DFT results

Li3NbO3 (space group P6_3/mmc) by DFT-r2SCAN -> ρ 3.13 g/cm^3, energy relative to the most stable decomposition products 217 meV per atom, cohesive energy 4.93 eV atom⁻¹
Ti2AsF (space group I4/mmm) by r2SCAN+rVV10 -> ρ 5.70 g/cm^3, energy relative to the most stable decomposition products 312 meV per atom, cohesive energy 5.04 eV atom⁻¹, DOS at the Fermi level 0.55 per eV per atom
ScGa2CrSe6 (space group Cm) by r2SCAN+rVV10 -> ρ 5.01 g/cm^3, energy relative to the most stable decomposition products 18 meV per atom, cohesive energy 4.06 eV atom⁻¹
MgZr2SnO6 (space group P6_3/mcm) by r2SCAN+rVV10 -> ρ 4.71 g/cm^3, energy relative to the most stable decomposition products 314 meV per atom, cohesive energy 6.30 eV atom⁻¹
Sr2YAlO5 (space group P2_1/c) by DFT-r2SCAN -> ρ 4.65 g/cm^3, energy relative to the most stable decomposition products 7 meV per atom
La2SbO5 (space group P2_1) by r2SCAN+rVV10 -> ρ 6.41 g/cm^3, energy relative to the most stable decomposition products 118 meV per atom, cohesive energy 6.13 eV atom⁻¹
NiIrSbO6 (space group P42nm) by r2SCAN+U -> ρ 7.97 g/cm^3, energy relative to the most stable decomposition products 34 meV per atom
K2HgSn (space group Cmcm) by r2SCAN+rVV10 -> ρ 4.53 g/cm^3, cohesive energy 1.83 eV atom⁻¹
Ga7RuO7 (space group P2_1/c), spin-unpolarized by DFT-r2SCAN -> ρ 6.99 g/cm^3, cohesive energy 4.73 eV atom⁻¹, DOS at the Fermi level 0.094 per eV per atom
Cs3SiTe3 (space group C2/m) by DFT-r2SCAN -> ρ 4.11 g/cm^3, energy relative to the most stable decomposition products -4 meV per atom, cohesive energy 2.96 eV atom⁻¹
ZnRh2O5 (space group Cc) by DFT-r2SCAN -> ρ 7.08 g/cm^3, energy relative to the most stable decomposition products 108 meV per atom, cohesive energy 4.34 eV atom⁻¹, DOS at the Fermi level 0.38 per eV per atom
Ti(CO3)2 (titanium(IV) carbonate) (space group Pa-3) by r2SCAN+rVV10 -> ρ 2.66 g/cm^3, energy relative to the most stable decomposition products 38 meV per atom, cohesive energy 6.17 eV atom⁻¹
Si3BP5 (space group P1) by r2SCAN+rVV10 -> ρ 2.45 g/cm^3, energy relative to the most stable decomposition products 117 meV per atom, cohesive energy 4.40 eV atom⁻¹
Mn2MoO6 (space group P312) by r2SCAN+U -> ρ 5.13 g/cm^3, energy relative to the most stable decomposition products 64 meV per atom
NbV7O8 (space group Cmm2) by DFT-HSE06 -> ρ 5.97 g/cm^3, energy relative to the most stable decomposition products 110 meV per atom
TiCu3Si3 (space group Cmcm) by DFT-r2SCAN -> ρ 5.99 g/cm^3, energy relative to the most stable decomposition products 42 meV per atom, cohesive energy 4.57 eV atom⁻¹, DOS at the Fermi level 0.24 per eV per atom
Li4HgNiO3 (space group P4/mmm) by DFT-r2SCAN -> ρ 5.91 g/cm^3, energy relative to the most stable decomposition products 149 meV per atom, cohesive energy 3.66 eV atom⁻¹, DOS at the Fermi level 0.33 per eV per atom
MgBe6C2N2 (space group R-3m), spin-unpolarized by DFT-r2SCAN -> ρ 2.76 g/cm^3, cohesive energy 5.18 eV atom⁻¹
SbSe3 (space group P21/m) by r2SCAN+rVV10 -> ρ 5.41 g/cm^3, energy relative to the most stable decomposition products 108 meV per atom, cohesive energy 2.80 eV atom⁻¹
Mn2Te2Se (space group Cmcm) by r2SCAN+rVV10 -> ρ 6.03 g/cm^3, energy relative to the most stable decomposition products 197 meV per atom, cohesive energy 3.35 eV atom⁻¹, DOS at the Fermi level 0.27 per eV per atom
Ti4Cu8Zn3Al (space group Pm-3m) by DFT-r2SCAN -> ρ 7.30 g/cm^3, energy relative to the most stable decomposition products -8 meV per atom, cohesive energy 3.85 eV atom⁻¹, DOS at the Fermi level 0.28 per eV per atom
Sn2AsBr (space group R-3m), no spin by r2SCAN+rVV10 -> ρ 5.76 g/cm^3, cohesive energy 3.18 eV atom⁻¹, DOS at the Fermi level 0.035 per eV per atom
Fe4TlSb12 (space group Im-3) by DFT-r2SCAN -> ρ 7.90 g/cm^3, energy relative to the most stable decomposition products 42 meV per atom, cohesive energy 2.98 eV atom⁻¹, DOS at the Fermi level 0.23 per eV per atom
InWO3 (space group I4mm) by DFT-r2SCAN -> ρ 5.62 g/cm^3, energy relative to the most stable decomposition products 203 meV per atom, cohesive energy 5.46 eV atom⁻¹, DOS at the Fermi level 0.21 per eV per atom
SbAs (space group R-3m) by DFT-r2SCAN -> ρ 5.54 g/cm^3, energy relative to the most stable decomposition products 24 meV per atom, cohesive energy 2.68 eV atom⁻¹, DOS at the Fermi level 0.13 per eV per atom; vs experimental value: SbAs (allemontite, R-3m): density = 6.277 g/cm³ (X-ray cell)
Zr2WSe7 (space group P2_1/m) by r2SCAN+rVV10 -> ρ 6.34 g/cm^3, cohesive energy 5.00 eV atom⁻¹
Pt4Ge5 (space group Pmn2_1) by DFT-r2SCAN -> ρ 12.07 g/cm^3, energy relative to the most stable decomposition products 39 meV per atom, cohesive energy 5.08 eV atom⁻¹, DOS at the Fermi level 0.27 per eV per atom
CuCo3O4 (space group I4/mmm) by r2SCAN+U -> ρ 6.60 g/cm^3, energy relative to the most stable decomposition products 75 meV per atom, DOS at the Fermi level 0.33 per eV per atom
MgOsH8 (space group I-4) by DFT-r2SCAN -> ρ 4.72 g/cm^3, energy relative to the most stable decomposition products 125 meV per atom, cohesive energy 2.91 eV atom⁻¹
TiMo (space group Pm-3m) by DFT-r2SCAN -> ρ 7.62 g/cm^3, energy relative to the most stable decomposition products 115 meV per atom, cohesive energy 5.16 eV atom⁻¹, DOS at the Fermi level 1.81 per eV per atom
In2SiTe5 (space group P-1) by r2SCAN+rVV10 -> ρ 5.58 g/cm^3, energy relative to the most stable decomposition products 44 meV per atom, cohesive energy 3.10 eV atom⁻¹, DOS at the Fermi level 0.03 per eV per atom
CaFeIn3O4 (space group R3m) by DFT-r2SCAN -> ρ 5.11 g/cm^3, energy relative to the most stable decomposition products 185 meV per atom, cohesive energy 4.39 eV atom⁻¹